First-principles data

formula, system, method, remark, Cu 2p3/2 core-electron binding energy (CEBE) from E_F on a scale anchored to one measured line [eV], ΔE_B(Cu 2p3/2) relative to the substrate line [eV]
bare Cu(111) slab, "surface Cu atom (bonded to 9 Cu, and to Si of the adsorbate; level with the adsorbate-free surface's top heavy atom; one of 3 alike) beside reacted SiI4 (split into ISi (on Cu) and 3 × I (on Cu)), coverage = 1.14/nm2", RPBE ΔSCF on r²SCAN+rVV10 geometries, "its lab check passed, but had no case like this; other products may be lower", 933.10, 0.29